Computed values

bilayer PtSe2 (antiparallel, AbC AcB stacking), biaxial strain ε = +4%, site order: bottom to top, uppercase = anion
functional: optB86b-vdW
remark: not checked against measurements
valence band edge E_v relative to the vacuum above the top surface: -5.193 eV
conduction band minimum relative to the top vacuum level: -4.846 eV

amorphous In-Ga mixed oxide with a molar In-to-Ga ratio of 1:5, O atom (bonded to 3 Ga at 1.85 to 1.92 Å), no defects, quench #2
functional: r2SCAN with semicore states
remark: such values missed their lab check; a learned potential made the glass
nuclear quadrupole coupling constant C_Q of ¹⁷O: 4.03 MHz

the gas-phase ion-pair formation e⁻ + ReO3Me → ReO2Me⁺ + O⁻ + e⁻
functional: r2SCAN-D4//ωB97X-D3(BJ)
remark: not checked against measurements
0 K thermochemical threshold energy: 14.14 eV

amorphous Al2O3 with 7.2 OH per nm², carrying the product of Mo(cht)(CO)3 → Mo(cht)(CO)2* + CO, reaction Mo(cht)(CO)2* + H2 → Mo(cht)(CO)(H2)* + CO, 1.11 nm² cell, gas at 10 Pa
functional: transition-state theory on optB88-vdW//r2SCAN+rVV10
remark: not checked against measurements; one patch of a glass that a learned potential made; the ligand could probably leave far faster unaided; the slab has a lower form
log10 of the surface reaction rate constant relative to the adsorbed state, k in s⁻¹, T = 250 °C: -4.2

LaF3 (0001), reaction LaH2* + F* + H2(g) → LaH3* + HF(g) at a top La atom (originally bonded to 9 F), 1.33 nm² slab cell
functional: RPBE//r2SCAN+rVV10
remark: not checked against measurements
energy change on ligand uptake: 1.99 eV

gaseous CHClBrI, name: bromochloroiodomethane
functional: ωB97M-V without VV10//ωB97X-D3(BJ)
remark: not checked against measurements
mean electronic polarisability at zero frequency: 12.4 Å³

amorphous 4:2:3 indium-gallium-zinc oxide, O atom (bonded to 1 In and 3 Zn; 2.96 Å from the defect) at an O vacancy holding one H (charge +1; as H on metal; the missing O was bonded to 1 In, 1 Ga and 2 Zn; nearest metals Ga at 1.7 Å, Zn at 2.1 Å, In at 2.5 Å, Zn at 2.8 Å and Zn at 3.5 Å)
functional: HSE06 on r2SCAN geometries
remark: such values missed their lab check; a learned potential made the glass
nuclear quadrupole coupling constant C_Q of ¹⁷O: 1.93 MHz

W(110) (clean surface), reaction [C5H4N]* + Hf(NEtMe)4 → NEtMe* + [C5H4N]Hf(NEtMe)3* (Hf(NEtMe)4 = tetrakis(ethylmethylamido)hafnium) at a full inhibitor layer of pyridine (bound by pyridine → C5H4N* + ½ H2; 4.7 per nm²), less one molecule per cell,, in-plane cell area 1.48 nm²
functional: rev-vdW-DF2//r2SCAN+rVV10
remark: not checked against measurements
energy change of reaction from isolated reactants to adsorbed products: 1.14 eV

amorphous TiO2 surface bearing 4.1 OH groups per nm², reaction O-H* + Ru(acac)3 → O-Ru(acac)2* + Hacac (Ru(acac)3 = tris(acetylacetonato)ruthenium), 1.46 nm² surface unit cell, gas-phase pressure of 10 Pa
functional: transition-state theory on r2SCAN+rVV10
remark: this method missed its lab check on sticking probabilities; a lower, reacted state exists; one patch of a glass that a learned potential made; the saddle covers only part of the step
Arrhenius E_a of the reaction from the adsorbed state at 250 °C: 1.16 eV
log10 of the forward prefactor in s⁻¹ at 250 °C, with the adsorbed state as the initial state: 12.3
log10 of the surface reaction rate constant relative to the adsorbed state, k in s⁻¹, T = 250 °C: 1.2
log10(k_rev/s⁻¹) at 250 °C: 3.1
log10 γ (γ = reaction probability per collision) at 250 °C: -5.8

gas-phase reaction SiF3(NiPr2) → SiF3(NHiPr) + propene
functional: ωB97M-V//PBE0-D3(BJ)
remark: not checked against measurements
reaction enthalpy at 298 K: 65.3 kJ/mol
Gibbs free energy change of the reaction at 298 K and 1 bar: 6 kJ/mol
Gibbs free energy change of the reaction at 500 K and 1 bar: -34 kJ/mol
Gibbs free energy change of the reaction at 700 K and 1 bar: -74 kJ/mol

methylated amorphous SiO2 (a model of SiOCH), with 2.8 Si-CH3 and 1.4 OH per nm², reaction O-[C3H9Si]* + Hf(NMe2)4 → O-Hf(NMe2)3* + [C3H9Si]NMe2 (Hf(NMe2)4 = tetrakis(dimethylamido)hafnium) at a full inhibitor layer of (dimethylamino)trimethylsilane (bound by SiMe3(NMe2) + H* → SiC3H9* + C2H7N; 0.7 per nm²), 1.45 nm² cell
functional: HSE06-D3(BJ)//r2SCAN+rVV10
remark: not checked against measurements; an unconfirmed saddle; one patch of a glass that a learned potential made; the slab may have a lower form
E_TS relative to the separated reactants: 0.65 eV
activation barrier relative to the adsorbed state: 1.61 eV

4H-SiC (space group P63mc), B on Si's site, 4H polytype, charge 0, spin 1/2, on the hexagonal site of Si, about Cs symmetry, nucleus: Si with 4 C at 1.86 to 1.89 Å, 1.86 Å from the atom with the most spin, mean of 2 alike
functional: DFT-HSE06
remark: the isotropic part lacks core polarization
²⁹Si principal hyperfine coupling constant (smallest in magnitude): 26.2 MHz
²⁹Si principal hyperfine coupling constant (intermediate in magnitude): 27.2 MHz
silicon-29 hyperfine interaction along the principal axis of strongest coupling: 28.9 MHz

a vacancy of P beside a vacancy of P across the layer in free-standing monolayer phosphorene
functional: DFT-HSE06
remark: such sites, shapes and spins missed their lab check
spin magnetic moment per supercell, charge state 0: 0.0 Bohr magnetons
spin magnetic moment per supercell, charge state -1: 1 Bohr magnetons

pseudomorphic Pd/Ru(0001)
functional: RPBE
remark: the same calculation in r2SCAN+rVV10 missed its lab check on wetting
binding energy per atom of the first monolayer relative to free atoms (positive = bound): 3.57 eV
energy cost per atom of placing the first monolayer in the second layer, with the substrate's top layer above it: 1.01 eV

TiN(111), with a full layer of O in the places of the next N, and H on one O in three, surface Ti atom (bonded to 2 O and 3 N, and to O of the adsorbate; 1.2 Å below the adsorbate-free surface's top heavy atom; one of 2 alike) beside reacted O3 (split into O (on Ti) and O2 (on Ti)), coverage 1.08 per nm²
functional: PBEsol ΔSCF on r2SCAN+rVV10 geometries
remark: its lab check passed, but had no case like this; an idealized termination; its calibration, in a metal, may not carry over; other products may be lower
Ti 2p3/2 BE (vs. E_F, one-point calibration to experiment): 455.06 eV

isolated Re atom on suspended single-layer h-BN with a V_B defect whose 3 nearest-neighbour atoms are replaced by O
functional: rev-vdW-DF2 on r2SCAN+rVV10 geometries
remark: the same calculation in r2SCAN+rVV10 missed its lab check; the top is a crossing of two electronic states
transition-state energy for passing through the sheet, relative to an adatom on the pristine sheet: 1.46 eV

neutral Sb atom interacting with a neutral La atom in vacuum, lowest-lying state found, rV(r)/(Z_1Z_2) in atomic units
functional: scalar-relativistic r2SCAN
remark: not checked against measurements; r2SCAN's free La atom has a configuration that isn't the lowest in CCSD(T)
V(r)/[Z₁Z₂e²/(4πε₀r)] at a separation of 1.2 Å: 0.00417
V(r)/[Z₁Z₂e²/(4πε₀r)] at a separation of 1.3 Å: 0.00315
V(r)/[Z₁Z₂e²/(4πε₀r)] at a separation of 1.4 Å: 0.00238
V(r)/[Z₁Z₂e²/(4πε₀r)] at a separation of 1.5 Å: 0.00177
V(r)/[Z₁Z₂e²/(4πε₀r)] at a separation of 1.6 Å: 0.00130
V(r)/[Z₁Z₂e²/(4πε₀r)] at a separation of 1.8 Å: 0.000659

(0001) face of ruthenium with 25% of its hcp hollows filled by oxygen in a 2×2 superstructure, O atom (bonded to S) of intact adsorbed MeSO3H, surface coverage 0.99 nm⁻²
functional: RPBE ΔSCF on r2SCAN+rVV10 geometries
remark: not checked against measurements; at best metastable, as a reacted form is lower
core-level O 1s binding-energy shift (relative to O bonded to S in gaseous MeSO3H, after adding the adsorbate-free surface's work function): -1.34 eV

AlHI(a) → AlH(a) + I(a) on the Mo(110) facet
functional: optB88-vdW//rev-vdW-DF2
remark: the same calculation in rev-vdW-DF2 missed its lab check; an adsorbate has partly split
E_TS − E_IS, with the adsorbed reactant as initial state: 0.00 eV

free-standing ZrO2 slab (parent phase: non-polar orthorhombic Pbcn, orientation: (100), cation layers: 8), indexing cell: 5.0 × 5.6 × 5.2 Å, adsorbates: none
functional: r2SCAN+rVV10
remark: not checked against measurements; the Pbcn crystal isn't quite a minimum; it may have no barrier to the lower form; only metastable; the k-mesh can miss a band edge
mean ionization potential (IP) of the top and bottom surfaces: 7.28 eV
mean electron affinity of the two faces: 3.39 eV
computed E_g (counting any surface states): 3.89 eV

wurtzite-type GaN doped with zinc on 4.17% of the cation sites and oxygen on 4.17% of the anion sites, zero stress, one Ga46Zn2N46O2 special quasirandom structure (SQS), single-domain
functional: DFT-HSE06
remark: not checked against measurements
piezoelectric coefficient e33: 0.79 C/m2
piezoelectric coefficient e31: -0.41 C/m2
piezoelectric coefficient e15: -0.29 C/m2
e31,f piezoelectric coefficient of a substrate-clamped film: -0.60 C/m2

Hf0.5Zr0.5O2 in the antipolar Pbca structure with a cation-site Ce doping level of 6.25%, in-plane lattice fixed to the polar phase's (001) plane at +1% biaxial strain, most stable orientation of this phase, one Hf15Zr15Ce2O64 special quasirandom structure
functional: DFT-PBEsol
remark: not checked against measurements
energy difference from the polar Pca2_1 film, E − E_film(Pca2_1): -11.5 meV per formula unit

gas-phase reaction Sc(OiPr)3 + NH3 → Sc(NH2)(OiPr)2 + iPrOH
functional: transition-state theory on CCSD(T)//PBE0-D3(BJ)
remark: not checked against measurements; the saddle lies below the separated products; the reactants first form a complex; the barrier from the reactants' complex may be much higher
lg(k′/s⁻¹) at 200 °C and 100 Pa coreactant partial pressure, pseudo-first-order: -0.4
lg(k′/s⁻¹) at 300 °C and 100 Pa coreactant partial pressure, pseudo-first-order: 1.2
lg(k′/s⁻¹) at 400 °C and 100 Pa coreactant partial pressure, pseudo-first-order: 2.3

bare (001)-oriented monoclinic WO3 surface, ordered monolayer of the thiol C12H26S (R-SH → RS* + H*, R = dodecyl, H* on a surface anion)
functional: BEEF-vdW on rev-vdW-DF2 geometries
remark: this kind of calculation missed its lab check; at one density or more, protons moved, so the layer isn't quite the equation's product
optimal packing density in terms of energy per molecule, comparing 1.84 and 3.69: 3.69 molecules/nm²

amorphous Ga-Zn oxide (Ga:Zn = 1:5), Zn atom (neighbours O at 1.94, 1.95, 2.00 and 2.08 Å; nearest metal Ga at 2.84 Å; 4.69 Å from the defect) at an O vacancy (charge +1; the missing O was bonded to 1 Ga and 3 Zn; nearest metals Ga at 1.7 Å, Zn at 1.9 Å, Zn at 2.5 Å, Zn at 2.7 Å and Ga at 3.2 Å)
functional: LAK on r2SCAN geometries
remark: not checked against measurements; a learned potential made the glass; the isotropic part lacks core polarization; this form is never the stable one in HSE06
contact hyperfine coupling to the Zn-67 nucleus: 6.7 MHz
smallest-magnitude principal component of the zinc-67 hyperfine interaction: 5.9 MHz
principal value of A(⁶⁷Zn) with the second-largest magnitude: 6.2 MHz
principal value of A(⁶⁷Zn) with the largest magnitude: 7.9 MHz

gas-phase dissociative electron attachment e⁻ + BMe2(NH2) → BMe(NH2) + CH3⁻
functional: r2SCAN-D4//ωB97X-D3(BJ)
remark: not checked against measurements
0 K thermochemical threshold energy: 4.20 eV

gaseous GeH3Br, name: bromogermane
functional: binary-encounter-Bethe (BEB) theory on Hartree-Fock orbitals with an ωB97M-V threshold
remark: not checked against measurements
total cross section for ionization by electron impact at 100 eV: 8.09 Å²
total cross section for ionization by electron impact at 200 eV: 5.96 Å²
total cross section for ionization by electron impact at 500 eV: 3.29 Å²
total cross section for ionization by electron impact at 1000 eV: 1.94 Å²

single Fe atom on a freestanding 1L graphene sheet with no defects
functional: HSE06+rVV10 on r2SCAN+rVV10 geometries
remark: the same calculation in r2SCAN+rVV10 missed its lab check
E_b at the lowest-energy site, relative to the free atom (positive = bound): 0.14 eV
penetration transition-state energy vs. free atom: 8.25 eV

the reaction AlH2* + CoCl2* → AlH2Cl* + CoCl* on Al/Co-terminated CoAl(110)
functional: harmonic transition-state theory on r2SCAN+rVV10//rev-vdW-DF2
remark: the same calculation in rev-vdW-DF2 missed its lab check on barriers; the energy of spin polarization is rev-vdW-DF2's; the program warned about an electronic state; may be too high, as its change with spin is borrowed; the saddle is only one stage's, and another may be higher; DFT didn't follow the whole path; the slab's lower magnetic state isn't used
300 °C reverse rate constant per site at unit coverages, log10(k/s⁻¹): 0.5

amorphous In-Ga-Zn oxide (In:Ga:Zn = 4:1:1), In atom (bonded to 5 O; 3.21 Å from the defect) at an O vacancy holding two H (charge +2; as one H on metal and a hydroxyl; the missing O was bonded to 2 In, 1 Ga and 1 Zn; nearest metals In at 1.6 Å, Ga at 2.4 Å, In at 2.5 Å, Zn at 2.8 Å and In at 3.7 Å)
functional: DFT-r2SCAN
remark: not checked against measurements; a learned potential made the glass; without the cell's charged background, about 0.2 eV higher per unit of positive charge; with the core hole its sign may differ
initial-state contribution to the In 1s binding energy shift from the average over In atoms in the defect-free film: 0.65 eV
change in the atom's initial-state In 1s binding energy on introducing the defect: 0.46 eV

La–Ti co-doped polar o-phase Hf0.5Zr0.5O2 (Pca2_1) with La on 12.5% and Ti on 6.25% of cation sites, compensated by vacancies on 3.12% of O sites, σ = 0, one Hf13Zr13La4Ti2O62 SQS supercell, coherent polarization reversal with polar/spacer layer exchange
functional: r2SCAN+rVV10
remark: includes an atom's hop to another site
mean anion–cation relative displacement: 0.457 angstrom
effective charge of an anion over its travel: -1.98 e

wz-GaN with a cation-site Lu concentration of 33.3%, (0001) film, -2% biaxial strain, one Ga32Lu16N48 SQS, single-domain
functional: DFT-PBEsol
remark: the same calculation in r2SCAN+rVV10 missed its lab check
d33,f along the film normal: 4.39 pm/V